r²SCAN+rVV10 on rev-vdW-DF2 geometries gives an ordered monolayer of the carboxylic acid C12H24O2 (R-COOH → RCOO* + H*, R = undecyl, H* on a surface anion) on HfO2(001) (monoclinic, clean surface) (2.53 × 10¹⁴ molecules/cm², 2 per cell) (remark: not checked against measurements; includes a rearrangement of the surface) a reaction energy per molecule (from the uncoated surface and the gas, negative if favourable) of -3.69 eV.

rev-vdW-DF2 predicts that an ordered monolayer of the thiol C6H6S (R-SH → RS* + ½ H2, R = phenyl) on bare Ru(0001) surface (3.17 × 10¹⁴ molecules/cm², 1 per cell) (remark: not checked against measurements) has a reaction energy per molecule (from the uncoated surface and the gas, negative if favourable) of -2.75 eV, a reaction energy per area (from the uncoated surface and the gas, negative if favourable) of -8.7 eV/nm² and a work function of the uncoated surface of 5.35 eV.

rev-vdW-DF2 predicts that an ordered monolayer of the thiol C4H10S (R-SH → RS* + ½ H2, R = butyl) on bare Cu(111) (3.64 molecules per nm², 1 per cell) (remark: not checked against measurements; without the metal adatoms that real thiolates bind) has a reaction energy per molecule (from the uncoated surface and the gas, negative if favourable) of -1.39 eV and a reaction energy per area (from the uncoated surface and the gas, negative if favourable) of -5.1 eV/nm².

BEEF-vdW on rev-vdW-DF2 geometries predicts that an ordered monolayer of the amine C10H6F17N (R-NH2 → RNH2*, R = 1H,1H,2H,2H-perfluorodecyl) on bare W(110) (2.83 molecules per nm², 1 per cell) (remark: not checked against measurements) has a reaction energy per molecule (from the uncoated surface and the gas, negative if favourable) of -1.82 eV and a work function of the uncoated surface of 5.07 eV.

rev-vdW-DF2 gives an ordered monolayer of the silanetriol C12H25F3O3Si (O-H* + R-Si(OH)3 → O-Si(OH)2R* + H2O, R = 12,12,12-trifluorododecyl) on hydroxylated α-Al2O3(0001), with 15.3 bridging OH per nm² (3.41 molecules per nm², 2 per cell) (remark: not checked against measurements; the silanes aren't cross-linked) a reaction energy per molecule (from the uncoated surface and the gas, negative if favourable) of -1.40 eV and a reaction energy per area (from the uncoated surface and the gas, negative if favourable) of -4.8 eV/nm².

BEEF-vdW on rev-vdW-DF2 geometries gives an ordered monolayer of the aminosilane C16H37NSi (O-H* + R-SiMe2(NMe2) → O-SiMe2R* + HNMe2, R = dodecyl) on hydroxylated (0001) surface of α-quartz SiO2 (geminal silanols, 9.7 OH/nm²) (2.44 × 10¹⁴ molecules/cm², 2 per cell) (remark: not checked against measurements) a reaction energy per molecule (from the uncoated surface and the gas, negative if favourable) of -1.21 eV.